Calculated properties

At the r2SCAN shifted to the HSE06 gap level, orthorhombic Al2BiO8Sb (Cmmm) shows a refractive index in the long-wavelength limit of 2.04, an electronic dielectric constant of 4.16, an optical constant n at 589 nm of 2.12, a long-wavelength Δn of 0.202, a Δn(589 nm) of 0.242 and a direct-transition absorption onset at α = 1 × 10⁴ cm⁻¹ of 2.87 eV.